First-principles data

- Al2Sc5N7 (space group No. 166), +0.5% biaxial strain parallel to (0001): r²SCAN lowest optical phonon frequency at Γ (imaginary shown as negative) 92.93 cm⁻¹, average lattice thermal conductivity at 300 K 16.73 W/(m·K), κph(300 K) perpendicular to the c axis 16.84 W/(m·K), lattice thermal conductivity κL along c at 300 K 16.51 W/(m·K), Tr(κL)/3 at 300 K with zero isotopic mass variance 16.73 W/(m·K)